Formula & Case & Theory & Remark & Closest approach of the molecule's La to any inhibitor H atom [angstrom] & Vertical distance of the precursor's La above the undisturbed layer's highest heavy atom [angstrom] & Q$_{Bader}$(adsorbate) [e] \\
\hline
amorphous HfO$_{2}$ with 6.7 OH/nm² & tris(cyclopentadienyl)lanthanum adsorbed on a full inhibitor layer of (dimethylamino)trimethylsilane (bound by SiMe3(NMe2) + H* → SiC3H9* + C2H7N; 2.5 per nm²), 1.19 nm² of surface per supercell & r2SCAN+rVV10 & one patch of a glass that a learned potential made & 2.82 & 0.4 & 0.01 \\